Calculated properties

- the aqueous oxidation of the Si-H bond of SiH2(GeH3)-H (a cluster model of SiGe) by peracetic acid with HF, 3 further explicit waters, etchant at 1 mol/L, its parts already together, multistep oxidation: r2SCAN-D4/SMD//B3LYP-D4 (remark: this method missed its lab check; the change with temperature is unreliable) log10 of the reaction rate per bond in 1/s from the Eyring equation at 80 °C with the preassociated etchant complex at 1 M -2.7
- Si-C scission of SiF3-CH2NH2 by HF2⁻ in water, modelling a low-k film before or after plasma exposure, associative attack at 1 molar etchant, with 3 more water molecules included explicitly: ωB97M-V/C-PCM//B3LYP-D4 (remark: this method missed its lab check; the change with temperature is unreliable) log10(k_Eyring/s⁻¹) per bond at 80 °C with 1 mol/L etchant -5.2
- wet-etch step in which aqueous HF2⁻ breaks the Si-O bond of the SiO2 cluster model Si(OH)3-OSi(OH)F2, associative attack at 1 molar etchant, with 3 more water molecules included explicitly: r2SCAN-D4/SMD//B3LYP-D4 (remark: this method missed its lab check) log10(k_Eyring/s⁻¹) per bond at 25 °C with 1 mol/L etchant 5.6
- Ge–H bond cleavage in GeF3-H by F⁻ in aqueous solution, associative attack at 1 molar etchant, with 3 more water molecules included explicitly: DLPNO-CCSD(T)/CBS//B3LYP-D4 plus ωB97M-V/SMD solvation (remark: this method missed its lab check; the change with temperature is unreliable; ωB97M-V's barriers for Ge and SiGe are far above those from measured etch rates) log10(k_Eyring/s⁻¹) per bond at 80 °C with 1 mol/L etchant -4.3
- wet-etch reaction in which aqueous HF2⁻ breaks the Si-Si bond of silicon modeled as a Si(OH)3-SiH(SiH3)2 cluster, associative attack at 1 molar etchant, with 3 more water molecules included explicitly: LC-ωPBE-D3(BJ)/SMD//B3LYP-D4 (remark: this method missed its lab check; the change with temperature is unreliable) log10(k_Eyring/s⁻¹) per bond at 80 °C with 1 mol/L etchant 1.1
- hydrolytic cleavage of the silicon–nitrogen bond of the SiBN model compound Si(NH2)3-NHBH2 facilitated by aqueous H3PO4, associative attack at 1 molar etchant, with 3 more water molecules included explicitly: ωB97M-V/C-PCM//B3LYP-D4 (remark: this method missed its lab check; the change with temperature is unreliable; probably overstates the barrier, as another protonated group would leave first; ωB97M-V's Si-N barriers are far below those from measured etch rates) log10(k_Eyring/s⁻¹) per bond at 80 °C with 1 mol/L etchant -5.2, log10(k_Eyring/s⁻¹) per bond at 160 °C with 1 mol/L etchant -1.7
- SiH(OH)2-SiH3 + HF2⁻ + NH4⁺ (aqueous Si–Si cleavage, Si cluster model), reactants plus 3 explicit H2O, preformed etchant complex conc. 1 M, associative mechanism: r2SCAN-D4/SMD//B3LYP-D4 (remark: this method missed its lab check; the change with temperature is unreliable) log10 of the reaction rate per bond in 1/s from the Eyring equation at 80 °C with the preassociated etchant complex at 1 M 3.1
- the aqueous cleavage of the In-N bond of In(OH)2(H2O)-NH2 (a cluster model of InN) by H3PO4, 3 further explicit waters, etchant at 1 mol/L, a path on which the metal first binds the new group: ωB97M-V/C-PCM//B3LYP-D4 (remark: this method missed its lab check; the change with temperature is unreliable; the metal has fewer neighbors than in many solids, so may react far more easily than its film; the metal may hold too few waters; ωB97M-V's barriers on metals are below measured ones) log10(k_Eyring/s⁻¹) per bond at 80 °C with 1 mol/L etchant 4.8, log10(k_Eyring/s⁻¹) per bond at 160 °C with 1 mol/L etchant 6.5